Calculated properties

a-InGaZnO₄ cooled at a rate of 3 × 10¹² K/s, H atom (neighbours Zn at 1.69 Å (which has 3 O), Zn at 1.87 Å (4 O), In at 2.18 Å (5 O); nearest O at 2.42 and 2.58 Å) at interstitial H (charge -1; as H on metal; nearest metals Zn at 1.7 Å, Zn at 1.9 Å, In at 2.2 Å, Ga at 2.7 Å and Ga at 3.1 Å) by LAK on r2SCAN geometries (remark: such values missed their lab check, which had only other elements; a learned potential made the glass; usually not the lowest form at this charge; includes a lasting rearrangement of the glass) → electric quadrupole coupling constant C_Q of the ²H nucleus 0.041 MHz, EFG asymmetry parameter η 0.75